Calculations on the (110) ordered MgIn0.75Ga0.25 surface (space group P4/mmm) (9.1 Å film) with HSE12 yield a density of states within about 0.2 eV of the Fermi level of 0.360 states/eV per atom.

With GGA-PBEsol, we obtain for the (001) surface of FeAu4 (space group I4/mmm) (9.9 Å film) a density of states within about 0.2 eV of the Fermi level of 0.506 states/eV per atom, a spin polarisation near the Fermi level of -39.84 % and a largest spin moment on one atom of 2.960 μB.

Calculations on Y2ScAg (space group P4/mmm) with GGA-PBEsol yield a density of states within about 0.2 eV of the Fermi level of 1.456 states/eV per atom, a mean Fermi velocity of 2.321 10⁵ m/s, a shear modulus (Hill average) of 23.26 GPa, a Young's modulus (Hill average) of 61.37 GPa, an elastic constant C11 of 94.45 GPa and an elastic constant C12 of 28.29 GPa.

Calculations on the (001) surface of PdNi2Sn4 (space group C2/m) (15.2 Å film) with LDA yield a density of states within about 0.2 eV of the Fermi level of 0.584 states/eV per atom.

Calculations on the (10-10) CaAg2In surface (space group P63/mmc) (12.3 Å film) with HSE yield a density of states within about 0.2 eV of the Fermi level of 0.384 states/eV per atom.

With r²SCAN, we obtain for SrLaSi4 (space group I-4m2) a density of states within about 0.2 eV of the Fermi level of 0.295 states/eV per atom.

Calculations on the (10-10) Sr2PtIn6 surface (space group P-3m1) (17.1 Å film) with HSEsol (remark: doubtful) yield a density of states within about 0.2 eV of the Fermi level of 0.448 states/eV per atom.

Calculations on the (311) CrIr3 surface (space group Pm-3m) (4.6 Å film) with r²SCAN (remark: doubtful) yield a density of states within about 0.2 eV of the Fermi level of 0.995 states/eV per atom, a spin polarisation near the Fermi level of 24.89 % and a largest spin moment on one atom of 3.204 μB.

Calculations on the (001) surface of Cd4SnSe5 (space group I4/mmm) (14.2 Å film) with GGA-PBEsol yield a density of states within about 0.2 eV of the Fermi level of 0.212 states/eV per atom.

Calculations on Ti2IrSi2 (space group C2/m) with HSE yield a density of states within about 0.2 eV of the Fermi level of 0.443 states/eV per atom.

Calculations on the (11-20) surface of RuCo2Ni (space group P-6m2) (6.4 Å film) with r²SCAN yield a density of states within about 0.2 eV of the Fermi level of 0.975 states/eV per atom, a spin polarisation near the Fermi level of -34.80 % and a largest spin moment on one atom of 2.164 μB.

With GGA-PBEsol, we obtain for a (101) film of PtSi (about 8 Å thick, with Ni for the outermost Pt) a density of states within about 0.2 eV of the Fermi level of 0.317 states/eV per atom.

With r²SCAN, we obtain for the (110) surface of Ta2Ru3IrAl2 (space group P4mm) (4.3 Å film) a density of states within about 0.2 eV of the Fermi level of 0.683 states/eV per atom.

Calculations on the (001) surface of FeCo4Ni7 (space group P-1) (12.0 Å film) with r²SCAN yield a density of states within about 0.2 eV of the Fermi level of 0.844 states/eV per atom, a spin polarisation near the Fermi level of -66.55 % and a largest spin moment on one atom of 3.098 μB.

With HSE, we obtain for the (101) surface of VMo4Ge3 (space group I4/mcm) (8.7 Å film) a density of states within about 0.2 eV of the Fermi level of 0.492 states/eV per atom.

Calculations on the (100) Au4Cu4In surface (space group I4/m) (12.1 Å film) with HISS (remark: doubtful) yield a density of states within about 0.2 eV of the Fermi level of 0.297 states/eV per atom.

With optB88-vdW, we obtain for the (001) ZrVSe4 surface (space group P21) (13.1 Å film) a density of states within about 0.2 eV of the Fermi level of 0.357 states/eV per atom, a spin polarisation near the Fermi level of 95.91 % and a largest spin moment on one atom of 1.215 μB.

Calculations on IrCo2Ga (space group F-43m) with r2SCAN+rVV10 yield a density of states within about 0.2 eV of the Fermi level of 0.820 states/eV per atom, a mean Fermi velocity of 2.909 10⁵ m/s, a spin polarisation near the Fermi level of -60.84 % and a largest spin moment on one atom of 2.013 μB.

Calculations on the (110) Li2CdTl surface (space group F-43m) (9.5 Å film) with LDA yield a density of states within about 0.2 eV of the Fermi level of 0.411 states/eV per atom.

With HSE, we obtain for the (11-20) MgSc2N surface (space group P63/mmc) (4.8 Å film) a density of states within about 0.2 eV of the Fermi level of 0.727 states/eV per atom.

With BEEF-vdW, we obtain for Ni2AuAgSn4 (space group C2/m) a density of states within about 0.2 eV of the Fermi level of 0.442 states/eV per atom.

With BEEF-vdW, we obtain for the (100) ScNb2Si2 surface (space group P4/mbm) (17.1 Å film) a density of states within about 0.2 eV of the Fermi level of 0.721 states/eV per atom.

Calculations on the (11-20) SrPtZn surface (space group P-6m2) (6.5 Å film) with HSE yield a density of states within about 0.2 eV of the Fermi level of 0.330 states/eV per atom.

Calculations on the (010) IrCo5 surface (space group Cm) (6.4 Å film) with r²SCAN yield a density of states within about 0.2 eV of the Fermi level of 0.734 states/eV per atom, a spin polarisation near the Fermi level of -66.76 % and a largest spin moment on one atom of 2.109 μB.